MnNbO4 (I-4m2), (100) surface, 3.9 Å film by PBEsol => net spin moment 0.67 Bohr magnetons per atom